| formula | space group | case | theory | result | measured |
|---|---|---|---|---|---|
| In5AgTe8 | P-42m, No. 111 | gap: HSE06, wavelength: 589, thickness: 500 | r2SCAN+rVV10 with independent particles and HSE06's gap, where absorption reaches 1 per μm | photon energy at which the absorption coefficient reaches 1 μm⁻¹ 1.19 eV | - |
| BeK4As2 | R-3m, No. 166 | gap: HSE06, wavelength: 193, period: 100, width: 30, height: 150 | r2SCAN+rVV10 with the gap of HSE06, with independent particles | 193 nm refractive index (RI) of the film 1.13; k (film, λ = 193 nm) 1.49 | - |
| monoclinic Lu2O3 | C2/m | - | HSE06 | heat of formation -3.62 eV/atom | Lu2O3 (C-type, Ia-3): formation enthalpy -1878 kJ/mol |
| eta-Nb3Fe3N | Fd-3m | - | r2SCAN | bulk modulus B0 217 GPa | - |
| Co8N | Fm-3m, No. 225 | - | r2SCAN+DMFT at 600 K with no U on the anions and a fixed double counting | daylight transmittance of a 10 nm film of the metal from dynamical mean-field theory 24 %; calculated paramagnetic-state gap in the dynamical mean-field theory calculation of optical properties 0.0 eV; ratio of DMFT to DFT optical spectral weight up to 0.5 eV 76 %; DMFT absorption coefficient at 5000 nm 43.2 per μm; DMFT reflectance at 5000 nm 90 %; α_sol (flat surface, DMFT) 31 % | - |
| PdRhNb6 | Pm-3, No. 200 | - | r2SCAN | mean imaginary relative permittivity ε″ due to interband transitions in the 800–2500 nm range 73.3; average C_abs/V of a small sphere in water (λ = 700–1350 nm) 2.7 μm² per μm³; average C_abs/V of a small sphere in water (λ = 400–700 nm) 9.6 μm² per μm³ | - |
| MgNa2GeTe4 | I-42m, No. 121 | - | AMSET without the carriers' screening of phonons (r2SCAN's bands fitted to HSE06's, with spin-orbit coupling) | μh (AMSET, 900 K) 4 cm²/(V s); peak thermoelectric power factor (PF) for holes calculated with AMSET at 900 K 10.6 μW/(cm K²); S (AMSET, p = 10¹⁹ cm⁻³, T = 900 K) 514 uV/K; figure of merit zT at 900 K and optimal hole doping, using an assumed value of κl 0.69; hole drift mobility along the second-best axis at T = 900 K from AMSET 5 cm²/(V s); inverse hole lifetime due to polar phonons in the impurity-free crystal at 900 K 460.9 per ps | - |
| L12 Pt3Y | - | (110)-oriented surface | r2SCAN | E_surf 1.88 J m-2 | - |